DFT results

Formula & Space group & System & Method & Remark & Work function [eV] & lab value \\
\hline
ordered In$_{0.875}$Ga$_{0.125}$Se & - & neutral Vac$_\text{In}$ (site 1 of 3) in a sheet, 32-atom supercell & r²SCAN+D3(BJ)-ATM & doubtful & 5.44 & - \\
hexagonal HfSi$_2$(0001) slab & P6$_2$22 & 11.3 Å thick film & HSE06 & - & 3.49 & HfSi2 (Cmcm): work function 4.51 eV (298 K) \\
tetragonal SrZnIn$_2$Sn(100) slab & I4mm & 9.5 Å thick film & PBEsol & - & 3.92 & - \\
tetragonal BaFeSi$_3$(100) slab & I4mm & 12.7 Å thick film & r2SCAN & doubtful & 3.12 & - \\
monoclinic Ir$_2$In$_5$(001) slab & C2/c & 7.6 Å thick film & BEEF-vdW & - & 4.33 & - \\
Hf2NiC & Cmcm & (001) surface, 6.7 Å film & r2SCAN & - & 3.51 & - \\
B4PAs2Sb & Cm & (010) surface, 5.1 Å film & PBEsol & doubtful & 5.51 & - \\
Co2NiAgAl4 & Cmmm & (100) surface, 12.1 Å film & HSE06 & - & 3.92 & - \\
Pd$_3$Te$_2$ & - & (010)-oriented film, approx. thickness 11 Å, Se instead of the outermost Te & GAM & - & 4.66 & - \\
CoNiAs & F-43m & (110) surface, 7.6 Å film & PBEsol & - & 4.78 & - \\
tetragonal TaAu$_2$Cu(110) slab & P4/mmm & 4.1 Å thick film & PBEsol & - & 4.63 & - \\
Sc$_3$NiAl$_3$Si$_2$ & - & (10-10)-oriented film, ≈11-Å-thick layer, indices in the ordered crystal's lattice basis & mBEEF & - & 3.57 & - \\
monoclinic In$_2$AlSb$_3$(010) slab & Cm & 11.5 Å thick film & v2-sregTM & - & 4.38 & - \\
BaNiAuP & P4/nmm & (101) surface, 7.3 Å film & HSE06 & doubtful: this k-mesh is coarse for a metal & 3.53 & - \\
Pt2Ag & P21/m & (100) surface, 8.1 Å film & HISS+SOC & - & 4.69 & - \\
hexagonal Y$_3$Rh$_2$NiIn$_3$(10-10) slab & P-62m & 12.8 Å thick film & HSE06 & - & 3.32 & - \\